Simulation summary

formula & space group & system & method & result \\
\hline
Bi$_{15}$NiV$_{16}$O$_{64}$ & No. 119 & - & DFT-r2SCAN & formation energy per atom -2.07 eV/atom \\
Y$_{2}$(SeO$_{4}$)$_{3}$ & No. 60 & - & DFT-r2SCAN & density 3.29 g/cc; energy above the convex hull of competing phases -39 meV per atom; cohesive energy (E$_{coh}$) 4.66 eV/atom \\
NiOsSb6 & C2/m & (100) surface, no spin & DFT-PBEsol & surface energy γ 0.89 J/m^2 \\
Ce2CoSb4 & P-4m2 & - & r²SCAN+rVV10 & K$_{0}$ 62 GPa \\
Pb$_{2}$Ti$_{3}$O$_{8}$ & No. 12 & manganese replacing titanium (Mn$_\text{Ti}$) & r²SCAN+rVV10, against HSE06's band edges & energy of the defect's acceptor level (E$_{VBM}$ = 0) 1.91 eV \\
BiTiNbO$_{6}$ & No. 1 & - & DFT-r2SCAN & density 6.12 g/cc; energy above the convex hull of competing phases 10 meV per atom; cohesive energy (E$_{coh}$) 6.02 eV/atom \\
TeSe & No. 1 & arsenic in an interstitial position (As$_\text{i}$) & r²SCAN+rVV10, against HSE06's band edges & donor ionization energy ΔE$_{D}$ from the conduction band edge 0.62 eV; energy of the defect's acceptor level (E$_{VBM}$ = 0) 0.39 eV; deepest defect transition level, from the nearer of the VBM and CBM 0.39 eV \\
Mg3In2Se6 & Cc & - & DFT-r2SCAN & density 4.17 g/cc; energy above the convex hull of competing phases 31 meV per atom; cohesive energy (E$_{coh}$) 3.38 eV/atom \\